{"compound": "Au2O3", "space_group": "Fdd2", "method": "r²SCAN", "formation energy from the elements [eV atom⁻¹]": -0.13, "expt.": "formation enthalpy -12.98 kJ/mol (298 K)"}
{"compound": "orthorhombic Th₂Ni₅Rh₅", "space_group": "Pmmm, orthorhombic", "method": "r²SCAN", "formation energy from the elements [eV atom⁻¹]": -0.47}
{"compound": "triclinic magnesium molybdate", "space_group": "P1̄, triclinic", "method": "r²SCAN", "formation energy from the elements [eV atom⁻¹]": -2.49, "expt.": "MgMoO4 (C2/m): formation enthalpy -329.9 kcal/mol (298 K)"}
{"compound": "alpha-NaFeO2-type potassium bismuth sulfide", "method": "r2SCAN+rVV10", "formation energy from the elements [eV atom⁻¹]": -0.95}
{"compound": "orthorhombic GeIrTe", "space_group": "Pbca, orthorhombic", "method": "r²SCAN", "formation energy from the elements [eV atom⁻¹]": -0.44}
{"compound": "hexagonal sodium zinc antimonide", "space_group": "P6₃/mmc, hexagonal", "method": "r2SCAN+rVV10", "formation energy from the elements [eV atom⁻¹]": -0.39}
{"compound": "Ba(C3H2O3N3)2·2H2O", "space_group": "P-1", "method": "r2SCAN+rVV10", "formation energy from the elements [eV atom⁻¹]": -0.97}
{"compound": "orthorhombic Sr₂₃MgSn₄O₃₂", "space_group": "Cmmm, orthorhombic", "method": "r2SCANh", "formation energy from the elements [eV atom⁻¹]": -2.76}
{"compound": "orthorhombic barium tetratitanate", "space_group": "Pmmn, orthorhombic", "method": "r2SCAN+rVV10", "formation energy from the elements [eV atom⁻¹]": -3.42}
{"compound": "orthorhombic Bi₂MgO₅", "space_group": "Pbca, orthorhombic", "method": "r2SCAN+rVV10", "formation energy from the elements [eV atom⁻¹]": -1.59}
{"compound": "cubic Ni₂Zn₁₁", "space_group": "I4̄3m, cubic", "method": "r²SCAN", "formation energy from the elements [eV atom⁻¹]": -0.17}
{"compound": "rhombohedral Cd₂Ga₂Se₅", "space_group": "R3m, rhombohedral", "method": "r2SCAN+rVV10", "formation energy from the elements [eV atom⁻¹]": -0.55}